DFT results

HSE06 predicts that Al3RhSc3Sn2 (P-62m) (remark: doubtful: it includes the strain energy of another functional's geometry) has a formation energy of -0.83 eV per atom.
r²SCAN predicts that HfN2Sc (P4/mmm) has a formation energy of -2.12 eV per atom.
r²SCAN predicts that ZrIrAl2 (Cmcm) has a formation energy of -0.90 eV per atom.
LDA gives Al2C3N3Ti8 (P3m1) (remark: doubtful: it includes the strain energy of another functional's geometry) a formation energy of -1.45 eV per atom.